{"formula": "Al20Cr2Gd", "sg": "Fd-3m, no. 227", "xc": "DFT (r2SCAN)", "free-carrier plasma frequency [eV]": 2.95, "r.m.s. Fermi speed [×10⁵ m/s]": 3.65, "ρλ [×10⁻¹⁶ Ω m²]": 23.5, "transport spin polarisation [%]": -4}
{"formula": "Y4AuTe3", "sg": "Cmmm", "xc": "r²SCAN+rVV10", "free-carrier plasma frequency [eV]": 2.71, "r.m.s. Fermi speed [×10⁵ m/s]": 3.54, "ρλ [×10⁻¹⁶ Ω m²]": 27.1, "lowest free-carrier plasma energy [eV]": 2.33, "maximum plasma frequency [eV]": 2.92, "ρλ product along the best axis [×10⁻¹⁶ Ω m²]": 21.4}
{"formula": "RuFe4Ta5", "sg": "P4/mmm, no. 123", "xc": "DFT (r2SCAN)", "free-carrier plasma frequency [eV]": 4.23, "r.m.s. Fermi speed [×10⁵ m/s]": 4.18, "ρλ [×10⁻¹⁶ Ω m²]": 12.2, "lowest free-carrier plasma energy [eV]": 3.27, "maximum plasma frequency [eV]": 4.64, "ρλ product along the best axis [×10⁻¹⁶ Ω m²]": 10.2}
{"formula": "Mo3WV3", "sg": "P2_1/m, no. 11", "xc": "DFT (r2SCAN)", "free-carrier plasma frequency [eV]": 5.64, "r.m.s. Fermi speed [×10⁵ m/s]": 5.59, "ρλ [×10⁻¹⁶ Ω m²]": 9.26, "lowest free-carrier plasma energy [eV]": 5.32, "maximum plasma frequency [eV]": 5.84, "ρλ product along the best axis [×10⁻¹⁶ Ω m²]": 8.82}
{"formula": "ZnRhSr", "sg": "Pnma, no. 62", "xc": "DFT (r2SCAN)", "free-carrier plasma frequency [eV]": 3.54, "r.m.s. Fermi speed [×10⁵ m/s]": 4.95, "ρλ [×10⁻¹⁶ Ω m²]": 20.3, "lowest free-carrier plasma energy [eV]": 2.98, "maximum plasma frequency [eV]": 3.86, "ρλ product along the best axis [×10⁻¹⁶ Ω m²]": 17.3}
{"formula": "GaZnMo4C2", "sg": "P-6m2, no. 187", "xc": "DFT (r2SCAN)", "free-carrier plasma frequency [eV]": 4.55, "r.m.s. Fermi speed [×10⁵ m/s]": 4.80, "ρλ [×10⁻¹⁶ Ω m²]": 11.9, "lowest free-carrier plasma energy [eV]": 2.33, "maximum plasma frequency [eV]": 5.33, "ρλ product along the best axis [×10⁻¹⁶ Ω m²]": 8.95}
{"formula": "Ga4IrMg", "sg": "C2/m, no. 12", "xc": "DFT (r2SCAN)", "free-carrier plasma frequency [eV]": 4.72, "r.m.s. Fermi speed [×10⁵ m/s]": 7.70, "ρλ [×10⁻¹⁶ Ω m²]": 18.3, "lowest free-carrier plasma energy [eV]": 2.97, "maximum plasma frequency [eV]": 5.71, "ρλ product along the best axis [×10⁻¹⁶ Ω m²]": 12.6}
{"formula": "Nb5TaSb2", "sg": "P-4m2, no. 115", "xc": "DFT (r2SCAN)", "free-carrier plasma frequency [eV]": 2.36, "r.m.s. Fermi speed [×10⁵ m/s]": 3.51, "ρλ [×10⁻¹⁶ Ω m²]": 32.5, "lowest free-carrier plasma energy [eV]": 2.33, "maximum plasma frequency [eV]": 2.37, "ρλ product along the best axis [×10⁻¹⁶ Ω m²]": 32.0}
{"formula": "InAuScY", "sg": "F-43m, no. 216", "xc": "DFT (r2SCAN)", "free-carrier plasma frequency [eV]": 3.99, "r.m.s. Fermi speed [×10⁵ m/s]": 5.25, "ρλ [×10⁻¹⁶ Ω m²]": 17.0}
{"formula": "Sm-type Tm", "xc": "DFT (r2SCAN)", "free-carrier plasma frequency [eV]": 2.98, "r.m.s. Fermi speed [×10⁵ m/s]": 3.86, "ρλ [×10⁻¹⁶ Ω m²]": 22.0, "lowest free-carrier plasma energy [eV]": 1.63, "maximum plasma frequency [eV]": 3.46, "ρλ product along the best axis [×10⁻¹⁶ Ω m²]": 16.4}
{"formula": "Ni4Zr", "sg": "C2/m, no. 12", "xc": "DFT (r2SCAN)", "free-carrier plasma frequency [eV]": 2.91, "r.m.s. Fermi speed [×10⁵ m/s]": 2.14, "ρλ [×10⁻¹⁶ Ω m²]": 14.4, "lowest free-carrier plasma energy [eV]": 2.74, "maximum plasma frequency [eV]": 3.05, "ρλ product along the best axis [×10⁻¹⁶ Ω m²]": 13.7}
{"formula": "ScYS2", "sg": "R-3m, no. 166", "xc": "DFT (r2SCAN)", "free-carrier plasma frequency [eV]": 6.16, "r.m.s. Fermi speed [×10⁵ m/s]": 7.57, "ρλ [×10⁻¹⁶ Ω m²]": 10.4, "lowest free-carrier plasma energy [eV]": 6.14, "maximum plasma frequency [eV]": 6.18, "ρλ product along the best axis [×10⁻¹⁶ Ω m²]": 10.2}